Calculated properties

Ag2AsCuO4 [P1] / DFT-r2SCAN / ρ: 6.44 g/cm³ / signed distance to the hull of all other phases (positive above): 71 meV atom⁻¹ / E_coh: 3.75 eV/atom
IrNbTa2 (331) [Fm-3m] / DFT-r2SCAN / E_vac − EF: 4.09 eV
CuI4Na3 [Pmn2_1] / derived from HSE06, and from the study of self-trapping (r2SCAN, with the carrier's self-interaction removed), with any spin-orbit correction / computed Eg (incl. any SOC shift) − STH level depth: 2.86 eV
Ca3Ag2Ga9 [Pmmn], neutral Ga vacancy / DFT-r2SCAN / M_tot(with vacancy) − M_tot(pristine): 0.00 μ_B
Li2CaTiO4 [I-42m] / DFT-r2SCAN / ρ: 3.10 g/cm³ / signed distance to the hull of all other phases (positive above): 25 meV atom⁻¹ / E_coh: 5.59 eV/atom
BiCr8Mo7F48 [R-3] / r2SCAN+U (remark: the magnetic order is undecided) / net magnetization: 0.05 μ_B/atom
Y7BeIn8Te16 [C2] / DFT-r2SCAN / net magnetization: 0.00 μ_B/atom
Al2O7Si2 [C2/c], H in an interstitial position (H(i)) / the study of a defect in DD-RSH-CAM (with r2SCAN's lattice and size correction) / donor level below the CBM (DD-RSH-CAM): 2.75 eV / DD-RSH-CAM acceptor ionisation energy of the defect, measured from the valence band edge: 6.96 eV / DD-RSH-CAM depth of the defect's deepest level from the nearer band edge: 2.75 eV / formation energy of interstitial H⁺ with the Fermi level at the valence band maximum (DD-RSH-CAM, H2 gas reference): -4.09 eV